Simulation summary

compound & symmetry & system & theory & remark & energy per unit cross-sectional area to cleave into two relaxed surfaces [J/m2] \\
\hline
Al & Fm-3m & cleavage through a sheet of interstitial H in the (111) plane, 4.84 H per nm² or 1 per 3 primitive cells of the plane, neutral cell, cut between atomic planes 2.30 Å apart & RPBE on rescaled r²SCAN geometries & not checked against measurements & 1.117 \\